Calculated properties

[LDA] GaAlAsSb in Pmm2: volume = 25.1 Å³ per atom
[r2SCAN] SrCaSnO4 in Pmc21: electron effective mass = 0.38 m_e
[r2SCAN] trigonal Hf₂Nb₃N₄ in P3̄m1: volume = 12.1 Å³ per atom
[r2SCAN] orthorhombic Sr₃Mg₃N₂Sb₂ in Fmmm: mean Mg–neighbor distance (2 nearest neighbors) = 2.212 Å
[PET-OMAD-S+D3(BJ) (machine-learned potential)] trigonal HfTiSnO₆ in P312, at 1.5 GPa: volume = 11.1 Å³ per atom
[r2SCAN] orthorhombic Y₂RuNiZn in Imm2, -2% biaxial strain in the (001) plane: a-axis length = 4.031 Å, unit-cell parameter b = 8.096 Å, unit-cell edge length c = 5.722 Å, mass density = 7.165 g/cm^3, mean nearest-neighbour distance = 2.646 Å, distance from zinc to the closest atom in its first coordination shell = 2.513 Å
[HSE06] L12 ZrRh3 in Pm-3m, +1.2% biaxial strain in the (111) plane: DOS within ~0.2 eV of EF = 0.569 states/eV per atom, Fermi-surface average of vF = 6.135 10⁵ m/s, E(ε) − E(0) = 6.413 meV/atom, ⟨σ∥⟩ (tension positive) = 5.584 GPa
[HSE06] cubic IrZnCuGa in F4̄3m (remark: doubtful: the cell is unstable against strain in DFT): elastic stiffness coefficient c11 = 157.8 GPa, elastic stiffness coefficient c12 = 176.4 GPa, elastic stiffness coefficient c44 = 89.47 GPa
[r2SCAN+D3(BJ)-ATM] K5AgO2Po in P4/mmm: volume = 29.9 Å³ per atom
[r2SCAN] tetragonal Sc₃TiAu₄ in P4/mmm: E_f = -0.75 eV per atom
[r2SCAN] InGaN2 in P-4m2: polycrystalline transverse sound velocity = 3.400 km/s, elastic-constant Debye temperature TD = 475.7 K
[PBEsol] tetragonal AgInSiS₄ in I4̄: volume = 21.8 Å³ per atom
[PET-MAD-S 1.6+D3(BJ) (machine-learned potential)] monoclinic Ba₂SrCaS₄ in P2/m (remark: without LO-TO splitting): ω_max(Γ) = 257 cm-1
[AM05] orthorhombic Rb₂MgO₂ in Ibam: electron effective mass = 0.34 m_e
[PBEsol] tetragonal MgAg₂SnTe₄ in I4̄, -1.2% uniaxial strain along [100] (remark: without LO-TO splitting): ω_max(Γ) = 247 cm-1
[PBEsol] rhombohedral In₂Al₃As₃P₂ in R3m, -0.5% biaxial strain in the (0001) plane: volume = 23.7 Å³ per atom